formula; space group; functional; bulk modulus B [GPa]
trigonal Zn4S2SeTe; P3m1; PBE; 57